compound, method, remark, ΔEf [CH4(g)/H2(g) reference] [eV]
CH3CH2CH2 on the Hf/N-terminated (100) surface of HfN, r2SCAN+rVV10//rev-vdW-DF2, the same calculation in rev-vdW-DF2 missed its lab check; the program warned about an electronic state, 1.12